We ran r2SCAN on SrAg(SeO3)2 (C2/c) and found that its minimum selenium–oxygen bond distance d_min is 1.67 Å, its minimum silver–oxygen bond distance d_min is 2.13 Å and its minimum strontium–oxygen bond distance d_min is 2.59 Å.

When C18H10Cl8CuF4N2S2 (P-1, triclinic) is calculated with r2SCAN+rVV10, the B/G ratio is 2.04, the longitudinal elastic wave velocity (vl) is 3.32 km/s, the vt is 1.81 km/s, the mean sound velocity vm is 2.01 km/s, the Debye temperature (ΘD) is 250 K and the minimum lattice thermal conductivity κ_min is 0.67 W/m·K.